DFT results

crystal, case, method, remark, result
O vacancy with added S near the amorphous HfO2/amorphous SiO2 interface, at a depth of 0.3 Å in amorphous HfO2 from interface 1, HSE06, one site in one model, "net spin moment, q = +2 0.00 Bohr magnetons; nearest-neighbour distance of the S atom (S–O), q = +2 1.605 Å; IAO partial charge on S (charge state +2) 0.29 e"
Si₂=N• dangling bond with added H near the polar-face Si3N4/Al0.25Ga0.75N interface, "amorphous Si3N4 on Al0.25Ga0.75N(0001) (metal polarity), interface 1, 3.3 Å into the Si3N4", HSE06, one site in one model, "net spin moment, q = 0 0.00 Bohr magnetons"